vdW heterojunction of 1L SnS₂ on 1L ZrS₂ with antiparallel AbC-BaC stacking order, stacking sequence read from the bottom up, capital letters denote anions, lattice-matched by strain by LDA (remark: not checked against measurements) -> calculated band gap 0.88 eV
amorphous InGaZnO_x (In/Ga/Zn molar ratio 2/2/1), O atom (bonded to 3 In and 1 Ga at 1.87 to 2.44 Å), pristine structure from quench run 4 by r2SCAN with semicore states (remark: such values missed their lab check; a learned potential made the glass) -> quadrupole coupling C_Q of ¹⁷O 2.62 MHz
Nb₂AlC MAX phase (No. 194), r2SCAN-optimized geometry by HSE06 -> product ρλ of resistivity and mean free path (constant mean free path, along a) 9.96 ×10⁻¹⁶ Ω m², product ρλ of resistivity and mean free path (constant mean free path, along c) 42.9 ×10⁻¹⁶ Ω m², product ρλ of resistivity and mean free path (constant mean free path, from the conductivity's mean over directions) 13.4 ×10⁻¹⁶ Ω m²
α-AlF₃, (112̄0) surface, reaction Al* + 3 F* + 3 Sn(acac)2(g) → Al vacancy + Al(acac)3(g) + 3 SnF(acac)(g) at a top Al atom (originally bonded to 5 F), 1.39 nm² supercell by ωB97M-V//r2SCAN+rVV10 (remark: r2SCAN+rVV10 missed its lab check on which materials etch) -> overall reaction energy per atom removed 2.27 eV
bilayer α-In₂Se₃ with oppositely polarized layers (tetrahedral sides outward) in AbBcA BaCcB registry, ε_xx = ε_yy = -4%, atomic planes listed from the bottom, A/B/C for anions and a/b/c for cations by rev-vdW-DF2 (remark: not checked against measurements; a layer's own planes slip at some shifts, so it may keep its form only by symmetry) -> valence band maximum relative to the vacuum above -4.927 eV, conduction band minimum relative to the vacuum above -4.442 eV
dimerized Ge(100)-(2×1) slab with one Ge–OH and one Ge–H bond per dimer (all Ge–OH on the same side of the row), band of the rock of CH3 bonded to N (the higher in wavenumber of 2 such; 3 modes per cell) at the reacting site after the step O-H* + Hf(NEtMe)4 → O-Hf(NEtMe)3* + HNEtMe, 1.3 nm² surface cell by PBEsol (remark: not checked against measurements; the product may have lower forms) -> infrared intensity (per cell, field normal to the surface) 7.7 km/mol
gas-phase ion-pair formation e⁻ + AlH(tBu) → AlH⁻ + tBu⁺ + e⁻ by CCSD(T)//ωB97X-D3(BJ) (remark: not checked against measurements) -> thermochemical threshold energy at 0 K 8.01 eV
a shorted capacitor of tetragonal (P4mm) PbTiO3 (001) between V(001) electrodes, 17 cation planes thick, ending in PbO, bcc V strained to fit the film, abrupt single-domain model by spin-polarized r2SCAN+rVV10 on geometries relaxed without spin (remark: the same calculation in r2SCAN+rVV10 missed its lab check; the electrode is strained by up to 7.9%; carriers spilled into the film in r2SCAN+rVV10, so barriers and fields reflect a pinned band edge, not the interface; includes any change in the interface's bonding) -> change in the electron barrier on polarization switching (pointing away from the electrode minus toward it) -0.10 eV
nitrogen-decorated oxygen vacancy close to the a-Al₂O₃/bixbyite-In₂O₃(001) interface, within non-crystalline Al₂O₃, 0.1 Å from interface no. 1 by HISS (remark: one site in one model; a metastable level in HSE06; the same calculation in HSE06 missed its lab check) -> transition level above valence band of bixbyite In2O3 (0/-1) 2.34 eV
LaPt (Cmcm), (001) top surface, current in that plane and perpendicular to [100], single crystal with fully diffuse surfaces by r2SCAN + a Boltzmann size-effect model (remark: not checked against measurements; its bulk resistivity comes from a calculation that missed its lab check) -> square-wire resistivity at 295 K (5 nm wide) 59.7 μΩ cm, square-wire resistivity at 295 K (10 nm wide) 41.5 μΩ cm, square-wire resistivity at 295 K (20 nm wide) 32.7 μΩ cm
dissociative electron ionisation of isolated Ir(NH₂) (products: Ir⁺, NH₂, 2 e⁻) by CCSD(T)//ωB97X-D3(BJ) (remark: not checked against measurements; a ground state's spin is unsure) -> thermochemical threshold energy at 0 K 11.78 eV
single cobalt adatom on suspended monolayer WS₂ (1H polytype) without defects by RPBE on r2SCAN+rVV10 geometries (remark: not checked against measurements) -> barrier to pass through the sheet from where it lands 3.36 eV